| compound | space group | functional | remark | result | experiment |
|---|---|---|---|---|---|
| Sc2MoN3 | C222, #21 | DFT-r2SCAN | - | maximum magnetic moment on an individual atom 1.08 Bohr magnetons; magnetization 0.00 T | - |
| Ba4Mn2TaSbO11F | I41md | DFT-r2SCAN | - | maximum magnetic moment on an individual atom 3.98 Bohr magnetons; magnetization 0.00 T; ferromagnetic stabilization energy relative to the lowest competing magnetic order -8 meV per magnetic atom | - |
| TmCrGe | Cmcm, #63 | DFT-r2SCAN | 4f moments left out | maximum magnetic moment on an individual atom 3.24 Bohr magnetons; magnetization 0.00 T; unsigned degree of spin polarisation at E_F 0.00 %; ferromagnetic stabilization energy relative to the lowest competing magnetic order -225 meV per magnetic atom | - |
| AlRuO4 | I41md, #109 | DFT-r2SCAN | - | maximum magnetic moment on an individual atom 1.41 Bohr magnetons; magnetization 0.00 T; ferromagnetic stabilization energy relative to the lowest competing magnetic order -154 meV per magnetic atom | - |
| Mn3NiH | P-4m2, #115 | DFT-r2SCAN | - | maximum magnetic moment on an individual atom 3.23 Bohr magnetons; magnetization 0.00 T; unsigned degree of spin polarisation at E_F 0.00 %; ferromagnetic stabilization energy relative to the lowest competing magnetic order -164 meV per magnetic atom | - |
| YCoC | P42/mmc, #131 | DFT-r2SCAN | - | maximum magnetic moment on an individual atom 1.38 Bohr magnetons; magnetization 0.00 T; unsigned degree of spin polarisation at E_F 0.00 %; ferromagnetic stabilization energy relative to the lowest competing magnetic order -66.8 meV per magnetic atom | - |
| La4NiTi2N7 | Immm, #71 | DFT-r2SCAN | the magnetic order is undecided | maximum magnetic moment on an individual atom 0.68 Bohr magnetons; magnetization 0.00 T; unsigned degree of spin polarisation at E_F 0.00 %; ferromagnetic stabilization energy relative to the lowest competing magnetic order -1 meV per magnetic atom | - |
| MgReO3 | P-1, #2 | DFT-HSE06 | - | maximum magnetic moment on an individual atom 0.99 Bohr magnetons; magnetization 0.00 T | - |
| Fe3B2 | P4/mbm, #127 | DFT-r2SCAN | - | maximum magnetic moment on an individual atom 2.68 Bohr magnetons; magnetization 1.90 T; unsigned degree of spin polarisation at E_F 32 %; ferromagnetic stabilization energy relative to the lowest competing magnetic order 125 meV per magnetic atom | - |
| Sr2CrTiO6 | P4/mmm | r2SCAN+U | - | maximum magnetic moment on an individual atom 1.64 Bohr magnetons; magnetization 0.00 T; ferromagnetic stabilization energy relative to the lowest competing magnetic order -14 meV per magnetic atom | - |
| Zr8CoNi5Pd3Pb8 | R3m | DFT-PBEsol | the magnetic order is undecided | maximum magnetic moment on an individual atom 1.40 Bohr magnetons; magnetization 0.04 T; unsigned degree of spin polarisation at E_F 49 %; ferromagnetic stabilization energy relative to the lowest competing magnetic order 0.0 meV per magnetic atom | - |
| Ni2InAlO5 | C2/m, #12 | DFT-HSE06 | the magnetic order is undecided | maximum magnetic moment on an individual atom 1.73 Bohr magnetons; magnetization 0.00 T; ferromagnetic stabilization energy relative to the lowest competing magnetic order -49 meV per magnetic atom | - |
| BiNbReO6 | P21/c, #14 | DFT-HSE06 | - | maximum magnetic moment on an individual atom 0.97 Bohr magnetons; magnetization 0.00 T | - |
| KNiO2 | C2/m, #12 | DFT-r2SCAN | - | maximum magnetic moment on an individual atom 0.85 Bohr magnetons; magnetization 0.00 T; ferromagnetic stabilization energy relative to the lowest competing magnetic order -1 meV per magnetic atom | - |
| V4MnNi10 | Immm | DFT-r2SCAN | - | maximum magnetic moment on an individual atom 3.34 Bohr magnetons; magnetization 0.00 T; unsigned degree of spin polarisation at E_F 0.00 %; ferromagnetic stabilization energy relative to the lowest competing magnetic order -118 meV per magnetic atom | - |
| Zn4CoMnGe3Te9 | Cm, #8 | DFT-HSE06 | - | maximum magnetic moment on an individual atom 4.45 Bohr magnetons; magnetization 0.00 T; ferromagnetic stabilization energy relative to the lowest competing magnetic order -42 meV per magnetic atom | - |
| Mn4O5(OH)3 | Cm, #8 | r2SCAN+U | - | maximum magnetic moment on an individual atom 3.38 Bohr magnetons; magnetization 1.35 T; ferromagnetic stabilization energy relative to the lowest competing magnetic order 10 meV per magnetic atom | - |
| Cu2MgMn3O8 | P4332 | r2SCAN+U | - | maximum magnetic moment on an individual atom 2.79 Bohr magnetons; magnetization 0.73 T; ferromagnetic stabilization energy relative to the lowest competing magnetic order 12 meV per magnetic atom | CuMg0.5Mn1.5O4 (alloy, spinel, Fd-3m): saturation moment per atom = 0.489 μB (4.2 K, treated at 900 C in O2, cooled very slowly) |
| LaMnRhO4 | P-1 | r2SCAN+U | the magnetic order is undecided | maximum magnetic moment on an individual atom 4.14 Bohr magnetons; magnetization 0.55 T; unsigned degree of spin polarisation at E_F 72 %; ferromagnetic stabilization energy relative to the lowest competing magnetic order -1 meV per magnetic atom | - |
| Li2Cr2B4O9(OH)3 | P1 | r2SCANh | - | maximum magnetic moment on an individual atom 2.36 Bohr magnetons; magnetization 0.00 T; ferromagnetic stabilization energy relative to the lowest competing magnetic order -3 meV per magnetic atom | - |
| Ba2RuO6 | Imm2 | DFT-r2SCAN | the magnetic order is undecided | maximum magnetic moment on an individual atom 1.08 Bohr magnetons; magnetization 0.18 T; unsigned degree of spin polarisation at E_F 100 %; ferromagnetic stabilization energy relative to the lowest competing magnetic order 7 meV per magnetic atom | - |
| Li5Fe7O3F13 | P1, #1 | r2SCAN+U | the magnetic order is undecided | maximum magnetic moment on an individual atom 3.38 Bohr magnetons; magnetization 0.44 T; ferromagnetic stabilization energy relative to the lowest competing magnetic order -40 meV per magnetic atom | - |
| CaMn4C4 | I4/m | DFT-r2SCAN | - | maximum magnetic moment on an individual atom 1.91 Bohr magnetons; magnetization 0.00 T; unsigned degree of spin polarisation at E_F 0.00 %; ferromagnetic stabilization energy relative to the lowest competing magnetic order -5 meV per magnetic atom | - |
| KBiMgIrO6 | R3, #146 | DFT-HSE06 | the magnetic order is undecided | maximum magnetic moment on an individual atom 1.14 Bohr magnetons; magnetization 0.00 T; ferromagnetic stabilization energy relative to the lowest competing magnetic order -43 meV per magnetic atom | - |
| Fe2GeO5 | Cc, #9 | DFT-r2SCAN | - | maximum magnetic moment on an individual atom 3.85 Bohr magnetons; magnetization 0.00 T; ferromagnetic stabilization energy relative to the lowest competing magnetic order -186.4 meV per magnetic atom | - |
| SrCr3Ga5 | Pnma, #62 | DFT-r2SCAN | - | maximum magnetic moment on an individual atom 3.44 Bohr magnetons; magnetization 0.00 T; unsigned degree of spin polarisation at E_F 0.00 % | - |
| CoCu | P-3m1, #164 | DFT-PBEsol | the magnetic order is undecided | maximum magnetic moment on an individual atom 1.68 Bohr magnetons; magnetization 0.00 T; unsigned degree of spin polarisation at E_F 0.00 %; ferromagnetic stabilization energy relative to the lowest competing magnetic order -2 meV per magnetic atom | - |
| Li4NbV2Mo5N12 | P-6 | DFT-r2SCAN | - | maximum magnetic moment on an individual atom 0.75 Bohr magnetons; magnetization 0.08 T; unsigned degree of spin polarisation at E_F 56 %; ferromagnetic stabilization energy relative to the lowest competing magnetic order 7.7 meV per magnetic atom | - |
| Ir2SiO6 | P-421m, #113 | DFT-r2SCAN | - | maximum magnetic moment on an individual atom 0.30 Bohr magnetons; magnetization 0.00 T; unsigned degree of spin polarisation at E_F 0.00 %; ferromagnetic stabilization energy relative to the lowest competing magnetic order -13 meV per magnetic atom | - |
| MnZn2P2 | P-3m1, #164 | r2SCAN+rVV10 | - | maximum magnetic moment on an individual atom 4.33 Bohr magnetons; magnetization 0.00 T; ferromagnetic stabilization energy relative to the lowest competing magnetic order -35.8 meV per magnetic atom | - |
| Cs2CoBr4 | Pnma | r2SCAN+rVV10 | - | maximum magnetic moment on an individual atom 2.48 Bohr magnetons; magnetization 0.00 T; ferromagnetic stabilization energy relative to the lowest competing magnetic order -3 meV per magnetic atom | - |
| CrSn2O6 | P21/c, #14 | r2SCAN+U+rVV10 | the magnetic order is undecided | maximum magnetic moment on an individual atom 2.04 Bohr magnetons; magnetization 0.23 T; unsigned degree of spin polarisation at E_F 100 %; ferromagnetic stabilization energy relative to the lowest competing magnetic order 0.0 meV per magnetic atom | - |